Ga2SeS [R3m], sheet, 3 layers by rev-vdW-DF2 (remark: doubtful) -> E_vac − E_CBM 4.78 eV
YZnPS [R-3m], nanosheet, 1L nanosheet by rev-vdW-DF2 -> E_vac − E_CBM 5.36 eV
chalcopyrite CuGaS2, Ta(Ga), 1 out of 8 by r2SCAN -> cell spin magnetic moment 2 μ_B, largest on-site spin moment 1.185 μ_B
RuN2 [Pnnm], (100) surface, 4.1 Å film by HSEsol+SOC -> average DOS within approximately ±0.2 eV of the Fermi level 0.326 states/eV per atom
K5F4Cl [R-3m], Ca(K) (site 2 of 3), 1 out of 15 by PBEsol -> calculated largest energy gap near the Fermi level 4.670 eV, calculated energy of the lowest unoccupied state relative to the highest occupied state 0.000 eV
HfNb5C4 [C2/m] by PBEsol -> lowest optical-branch frequency at the BZ center (negative for an imaginary mode) 137.2 1/cm
NiAu3 [C2/m], Pd(Ni), 1 out of 8 by BEEF-vdW (remark: doubtful: it includes the strain energy of another functional's geometry) -> energy of substitution -0.61 eV
cubic Laves phase HoPt2, neutral V(Pt), 24 atoms/cell by PBEsol -> mean outward relaxation of the nearest neighbours around the defect -0.057 Å, maximum host-atom displacement 0.059 Å
Sr2AuN [R-3m], (11-20) surface, 3.8 Å film by r2SCAN -> E_vac − E_CBM 1.71 eV
YAl3O6 [C2/c], (001) facet, 10.2 Å thick by HSE06 -> avg. NN distance r_NN 1.814 Å, separation of the film's two opposite outermost atomic planes 8.884 Å, shortest nearest-neighbor distance 1.737 Å
IrNiCu2 [P4mm], (110) facet, 5.5 Å thick by LDA -> E_vac − E_F 4.98 eV
LaTaN2O [Pbcm], (010) facet, 5.6 Å thick by TM -> IP 4.41 eV
WPt14Pd [P4/mmm], neutral Pt vacancy (site 4 of 5), 32-atom cell, from the pure elements by r²SCAN+SOC -> energy of formation 1.03 eV
Ti2VO5 [C2/c], neutral v(O) (next to 2 Ti and 1 V), 32 atoms/cell by r²SCAN+D3(BJ) -> cell spin magnetic moment 12 μ_B, largest on-site spin moment 2.025 μ_B
Ti4IrAu [P4/mmm], (110) facet, 4.3 Å thick by BLYP -> average DOS within approximately ±0.2 eV of the Fermi level 1.846 states/eV per atom
HgZn4S2Te3 [Cm] by Stillinger-Weber (force field) -> G_H 28.86 GPa, modulus of elasticity (Hill average) 77.29 GPa, polycrystalline Poisson's ratio ν (Hill average) 0.339, longitudinal acoustic velocity (polycrystalline average) 4.494 km s⁻¹, transverse elastic wave velocity in the polycrystal 2.219 km s⁻¹, Debye temperature from elastic constants 251.2 K